DFT results

[PBEsol] Si: silicon with 2 B added and 3 Si removed, structure 1c20d2: energy from the start = 0.12 eV
[PBEsol] MgO: MgO with 2 B and 1 H added, and 3 Mg removed, in charge state −2, structure 88d108: energy from the start = 0.10 eV
[PBEsol] HfO2: polar orthorhombic HfO2 with 1 La and 1 Zr added, and 2 Hf and 1 O removed, in charge state −2, structure 1db9b6: energy from the start = -0.02 eV
[r2SCAN] AlN: AlN with 2 O added and 3 N removed, in charge state +2, structure 45ce17: energy from the start = -0.43 eV
[r2SCAN] GaN: GaN with 1 C, 1 Mg and 1 H added, and 1 Ga and 2 N removed, structure 037d76: energy from the start = -0.59 eV
[PBEsol] C: diamond with 1 B and 1 S added, and 4 C removed, structure e8a68d: energy from the start = -0.43 eV
[PBEsol] SiC: 4H-SiC with 1 B and 1 N added, and 1 C removed, structure 85a268: energy from the start = -0.45 eV
[PBEsol] TiN: the TiN(001) surface with 1 O, 1 Si, 2 Ti and 2 H added, and 1 N removed, structure ac3f00: energy from the start = -2.52 eV
[PBEsol] Cu: the Cu(100) surface with 1 O and 1 H added, structure 8060dd: energy from the start = -0.34 eV
[PBEsol] Al2O3: the α-Al2O3(0001) surface with 2 Cl and 2 H added, structure 7719f1: energy from the start = -1.69 eV
[r2SCAN] InP(110) surface structure no. 690907 (atoms added: 2 O and 4 H, atoms removed: 1 P): energy from the start = -2.76 eV
[r2SCAN] ZrO2: monoclinic ZrO2 with 1 C and 2 Y added, and 2 Zr removed, structure d99a09: energy from the start = -1.01 eV